Simulation summary

Calculations on RuCu (space group P4mm, no. 99) with PBEsol yield a ρ_0λ within the basal plane of 5.172 10⁻¹⁶ Ω m², a (ρλ)_c of 19.24 10⁻¹⁶ Ω m², a ν_H of 0.319, an isotropic aggregate V_P of 5.712 km/s, a v_t (polycrystal) of 2.946 km/s and an elastic Debye temperature θ_D of 422.9 K.
Calculations on Sc2HfCu2 (space group P-3m1, no. 164) (same cell size and shape as Sc2HfIr2) with PBEsol (remark: doubtful: two programs disagree under PBEsol) yield a ρ_0λ within the basal plane of 16.09 10⁻¹⁶ Ω m².
With r2SCAN, we obtain for Ni2CuAl (space group I4/mmm, no. 139) a ρ_0λ within the basal plane of 14.21 10⁻¹⁶ Ω m², a (ρλ)_c of 6.038 10⁻¹⁶ Ω m² and an energy difference ΔE with respect to the P4/mmm phase of 6.70 meV atom⁻¹.
With PBEsol, we obtain for CaMgAu2Al (space group I-4m2, no. 119) a ρ_0λ within the basal plane of 9.926 10⁻¹⁶ Ω m², a (ρλ)_c of 14.07 10⁻¹⁶ Ω m² and a ν_H of 0.390.